First-principles data

With HSE06 on r²SCAN geometries, we obtain for an O atom (bonded to 2 In and 1 Ga; 4.00 Å from the defect) at interstitial H (charge -1; as a hydroxyl; nearest metals In at 2.5 Å, In at 2.5 Å, In at 2.6 Å, In at 2.8 Å and Ga at 3.0 Å) in amorphous oxide of In and Ga in the atomic ratio 1:1 (remark: such values missed their lab check; a learned potential made the glass; metals trap two of the electrons, and in HSE06 such forms are almost never as stable as charge +1; includes a lasting rearrangement of the glass) a C_Q(¹⁷O) of 6.03 MHz.